First-principles data

According to rev-vdW-DF2, Sb3Al2GaP2As4 (Cm) has an energy of mixing from Sb3Ga3P2As4 and Sb3Al3P2As4 in the Cm structure of 2.766 meV/atom.